Calculated properties

When C18H16ClN2OP [P-1] is calculated with r2SCAN+rVV10 shifted to the HSE06 gap, the real part of the refractive index at 589 nm with the electric field 35° off the a axis is 1.67, the refractive index n for 589 nm light polarised at 55° to the c axis is 1.82 and the refractive index n for 589 nm light polarised at 41° to the c axis is 2.01.
We ran DFT (r2SCAN) on CaEuRh2In4 [Amm2] and found that its Bader partial charge averaged over Ca sites is 1.37 e, its Bader partial charge averaged over Eu sites is 1.27 e, its Bader partial charge averaged over Rh sites is -1.22 e and its Bader partial charge averaged over In sites is -0.05 e.